Computed values

At the HSE06 level, the Ni adatom on freestanding monolayer buckled arsenene (remark: such sites, shapes and spins missed their lab check) shows a Bader partial charge on the Ni atom, cell charge 0 of -0.03 e, a total spin moment, charge state -1 of 1 μB, a nearest-neighbor Ni–As distance in charge state -1 of 2.29 angstrom, a z(Ni) − z(outer atomic plane), charge state q = -1 of 0.25 angstrom and a Bader partial charge on the Ni atom, cell charge -1 of 0.15 e.

At the r²SCAN+rVV10 level, a nickel interstitial in galena (PbS) shows a nickel Bader net charge at a total defect charge of +2 of 0.65 e, a nickel Bader net charge at a total defect charge of +1 of 0.41 e and a nickel Bader net charge at a total defect charge of 0 of 0.11 e.